Mg2ZrVN4 (P2/m, monoclinic) | LAK | calculated energy band gap 0.00 eV
K2PdHg2Cl8 (C2/m, monoclinic), +3% (100) biaxial strain | HSE | calculated smallest direct gap 3.542 eV | strain energy 1.880 meV atom⁻¹ | avg. in-plane stress (+ = tension) 0.354 GPa
Cs2MnFeC6N6 (Fm-3m) | r²SCAN | polycrystalline Poisson's ratio ν (Hill average) 0.382 | longitudinal sound velocity vl (polycrystalline) 4.898 km s⁻¹ | aggregate shear-wave velocity VS 2.143 km s⁻¹ | θD from elastic constants 274.8 K
Ca2NiN2 (C2/m), +1% uniaxial strain along [010], other dimensions held | r²SCAN | avg. NN distance rNN 2.043 Å | minimum first-shell distance around Ni 1.820 Å | first-shell Ni bond distance (max.) 1.900 Å